Computed values

[PBEsol] SrCaZrTiO6 (F-43m): enthalpy of formation = -3.3 eV/atom
[WC] rhombohedral Pd-Fe compound PdFe (R-3m): density of states within about 0.2 eV of the Fermi energy = 0.847 states/eV per atom, average electron speed at the Fermi level = 3.911 10⁵ m/s, spin polarization near EF = -68.22 %, maximum local spin moment = 2.929 μB; vs experimental value: PdFe (CuAuI type, P4/mmm): ordered moment 2.85 μB (for Fe)
[SCAN] orthorhombic ordered Ge₀.₇₅Si₀.₂₅O₂ (Cmmm), ε_biax = +2% in the (001) plane: calculated lowest direct band-gap energy E_dir = 2.647 eV
[PBE] trigonal Co-Cu compound CoCu (P3m1), ε_biax = -1% in the (0001) plane: volume = 11 Å³ per atom
[PET-OMAD-S (machine-learned potential)] orthorhombic GeSb₂Se₂Te₂ (Imm2): volume = 28 Å³ per atom
[PBE] tetragonal lead zirconate titanate 50/50 (Pb₂ZrTiO₆) (P4/mmm), under an applied pressure of 3 GPa: calculated lowest direct band-gap energy E_dir = 1.544 eV
[PBE] InGaTeSe (P2/m), at 2 GPa: calculated band gap = 0.0 eV
[PET-OMAD-S (machine-learned potential)] tetragonal WSeO₆ (P4/mmm): c44 = 75.65 GPa
[PW91] hexagonal indium aluminum oxide InAlO₃ (P6₃/mmc), using the InGaO₃ cell parameters: lowest optical phonon frequency at Γ (imaginary shown as negative) = 89.83 cm⁻¹
[PBEsol] tetragonal magnesium silicon diphosphide (MgSiP₂) (I-42d), using the MgSiAs₂ cell parameters: low-frequency dielectric constant = 13
[MACE-MPA-0 (machine-learned potential)] monoclinic HfSn₂SiO₈ (C2/m): VRH shear modulus G = 102.8 GPa, Hill-averaged Young's modulus = 262.2 GPa, polycrystalline Poisson's ratio ν (Hill average) = 0.276, longitudinal sound velocity vl (polycrystalline) = 6.890 km/s, isotropic aggregate VS = 3.835 km/s, θD^el = 566.1 K
[optB88-vdW] RuCoSnAl (P4mm), on the lattice of RuCoGaAl: net magnetization = 0.0 μ_B/atom
[PBEsol] monoclinic Ni-Cu compound NiCu₅ (C2/m), ε_biax = -0.75% in the (001) plane: calculated band gap = 0.0 eV
[rSCAN] tetragonal Ti₃Si₅C₈ (P-4): effective mass of electrons = 0.68 m_0
[PBE+D3(BJ)] Ru2Cl5Br (Amm2), -1.5% biaxial strain in the (001) plane: volume = 23 Å³ per atom
[HSE06+D3(BJ)] monoclinic ordered Si₂.₅Ge₀.₅N₄ (Pm): calculated lowest direct band-gap energy E_dir = 5.648 eV